Computed values

Calculations on NbMo2S4 in C2/m with hybrid DFT (HSE06) yield a density of states within about 0.2 eV of the Fermi level of 0.162 states/eV per atom. Calculations on MgLaPtIn3 in Pmma, #51 with DFT-PBEsol yield a volume of 22.6 Å³ per atom.